Calculated properties

[optB86b-vdW on r2SCAN geometries] molybdenum mononitride in Pnma, #62, dissolved V, rich limits set by the pure elements or spontaneous vacancies, ignoring other compounds (remark: the same calculation in r2SCAN missed its lab check; the perfect host can distort, which makes this less sure; this route is in doubt): Q (V_Mo mechanism, equilibrium, Mo-rich, from the most stable site) = 3.62 eV, equilibrium E_a for Mo-vacancy-assisted diffusion from the ground-state site, N-rich = 2.55 eV